SnWO$_{3}$F$_{2}$ (P1); HSE06; calculated least direct gap 3.63 eV
LiGa$_{2}$Al$_{2}$ (I4/mmm); phonons alone in r²SCAN, at 300 K; mean free path of electrons at 300 K in r2SCAN 11.2 nm